{"compound": "Si segregated at the Σ3 (112)[1-10] symmetric tilt grain boundary in fcc Rh", "system": "0.71 nm² per solute atom", "method": "r²SCAN", "remark": "this method missed its lab check", "ΔE_seg for the most stable segregation site, bulk Rh substitutional reference (negative = attractive) [eV]": -0.41}